When HfCl4 adsorbed on fluorinated bixbyite In2O3(111), with 3.4 bridging F per nm² (coverage 0.56 per nm², intact) is calculated with r²SCAN+rVV10 (remark: a bond of the surface opens), the Q_Bader(adsorbate), net is 0.03 e and the ΔE_vac on adsorption is 0.64 eV.